Simulation summary

* monoclinic HfO₂, defect pair of substitutional Al on the Hf site and a vacant O site (AlHf–VO), O site in a shell of 4 Hf, mean radius 2.20 Å, charge states 0 and -1 with net moments of 1 μB and 0 μB respectively, the 0 state being metastable: HISS (remark: this method missed its lab check) (0/-1) defect level above the top of the valence band 4.81 eV, (0/-1) defect level below the bottom of the conduction band 1.76 eV